First-principles data

We ran ωB97X-D3(BJ) on the vapor-phase conversion of HfH₂Cl₂ and AlH₃ into HfH₃Cl and AlH₂Cl by exchange of ligands and found that its first reactant's reacting Hf–Cl bond length is 2.32 Å, its MBO of the reacting Hf–Cl bond in reactant 1 is 1.15, its Hirshfeld charge q_Hf in reactant 1 is 0.69 e, its length of the reacting Al–H bond in the second reactant is 1.59 Å, its Al–H Mayer bond order in the second reactant (reacting bond) is 0.95 and its q_Hirshfeld(Al) in reactant 2 is 0.49 e.